Sr2GaAuN [P4/mmm]
functional: LDA
E_f: -0.6 eV per atom

La3YGePTe2 [Pm]
functional: PET-OMat-S (machine-learned potential)
E_f: -1.5 eV per atom

GaB2As2Sb [I-4m2]
functional: PET-OMAD-S (machine-learned potential)
remark: without LO-TO splitting
top zone-centre optical mode: 613 cm⁻¹

Li2CdSnSe4 [I-42m]
functional: HSE
volumetric mass density: 4.448 g/cm3
average nearest-neighbor distance: 2.556 Å
lattice parameter along the a axis: 5.927 Å
length of lattice vector c: 11.92 Å
avg. distance from Se to its 4 NNs: 2.573 Å
observed: Li2CdSnSe4 (orthorhombic): density = 4.511 g/cm³ (calculated from X-ray cell)